Simulation summary

formula; system; theory; remark; result
m-HfO2(-111) with surface hydroxyls present as bridging OH (2.3 nm⁻²) and terminal OH (2.3 nm⁻²); "reaction O-[C3H9Si]* + MoO2Cl2 → O-MoO2Cl* + [C3H9Si]Cl at a full inhibitor layer of (dimethylamino)trimethylsilane (bound by SiMe3(NMe2) + H* → SiC3H9* + C2H7N; 3.1 per nm²), 1.31 nm² supercell"; r2SCAN+rVV10; an unconfirmed saddle; "net Bader charge of the reacting O atom at the TS -1.24 e; net Bader charge of the reacting Si atom at the TS 2.96 e; net Bader charge of the reacting Mo atom at the TS 2.59 e; net Bader charge of the reacting Cl atom at the TS -0.65 e"
clean TiN (100) facet; "reaction MoO2(acac)2 → C10H13MoO6* + H* (by C-H scission, on the surface's metal atoms; MoO2(acac)2 = bis(acetylacetonato)dioxomolybdenum) at a full inhibitor layer of butanethiol (bound by BuSH → C4H9S* + ½ H2; 5.6 per nm²), surface cell area 1.78 nm², p = 10 Pa"; transition-state theory on r2SCAN+rVV10; "not checked against measurements; from a constrained structure, not a true saddle; the reference layer relaxed to a lower form; with estimated vibrations"; log10 of the reactive uptake coefficient at 250 °C -42.5
α-cristobalite SiO2(101) with 4.9 OCH3 per nm²; reaction C-H* + RuO4 → C-(RuO4·H)*, 1.63 nm² cell; r2SCAN+rVV10; not checked against measurements; energy of the adsorbed products relative to the separated reactants, with surface annealing -1.71 eV
pristine Cu(111); "reaction Hf(NMe2)4 → Hf(NMe2)3* + NMe2* (Hf(NMe2)4 = tetrakis(dimethylamido)hafnium) at a full inhibitor layer of octylphosphonic acid (bound by OctPO3H2 → PC8H18O3* + ½ H2; 5.4 per nm²), less one molecule per cell,, 1.48 nm² supercell"; r2SCAN+rVV10; "not checked against measurements; a surface atom is drawn up, over an unknown barrier; from a constrained structure, not a true saddle; its electronic state is in doubt; the inhibitors move aside, over an unknown barrier; the reference layer relaxed to a lower form"; "ΔE‡ relative to the separated reactants 4.61 eV; activation energy from the adsorbed state 5.14 eV"
pristine W(110); "reaction LaCp3 → C15H14La* + H* (by C-H scission; LaCp3 = tris(cyclopentadienyl)lanthanum) at a full inhibitor layer of aniline (bound by aniline → C6H6N* + ½ H2; 2.7 per nm²), less one molecule per cell,, 1.48 nm² supercell"; r2SCAN+rVV10; not checked against measurements; "ΔE‡ relative to the separated reactants -1.45 eV; activation energy from the adsorbed state 0.50 eV; E_TS(inhibited) − E_TS(uninhibited), each at its best site 2.04 eV; reaction energy before product desorption, relative to the separated reactants -2.47 eV"
Ru(0001), with a quarter layer of O in hcp hollows (2×2); reaction MoCl5 → MoCl4* + Cl*, 1.01 nm² cell; RPBE//r2SCAN+rVV10; not checked against measurements; energy of the adsorbed products relative to the separated reactants, with surface annealing -1.59 eV